tetragonal MoAu₂Ag (P4/mmm) by MACE-MPA-0 (machine-learned potential) -> formation energy from the elements 0.13 eV atom⁻¹